Simulation summary

PBEsol ΔSCF on r²SCAN geometries run on 2H-MoS₂ (space group P6₃/mmc), Mo-site Nb (NbMo), 2H polytype, at the measured lattice, charge -1, atom: Mo with 6 S at 2.40 to 2.41 Å, 3.2 Å from the defect (remark: such values missed their lab check, which had only other elements) finished: core-level Mo 3d binding-energy shift (relative to the perfect crystal) = -0.47 eV